First-principles data

PBE gives Al2InGa2P3As2 (space group Cm) a density of 3.991 g/cm³, a mean distance to the nearest neighbour of 2.429 Å, a lattice constant a of 13.33 Å, a lattice constant b of 4.010 Å, a lattice constant c of 9.850 Å and a β of the conventional cell of 119.5 °.
When AlF3 (R-3c) is measured, the density is 3.07 g/cm³ (288 to 298 K) and a = 4.92 Å (hexagonal). PBE gives alpha-AlF₃ a density of 3.000 g/cm³, a mean distance to the nearest neighbour of 1.822 Å, a lattice constant a of 5.053 Å, a lattice constant c of 12.61 Å and a mean distance from Al to its 6 nearest neighbours of 1.822 Å.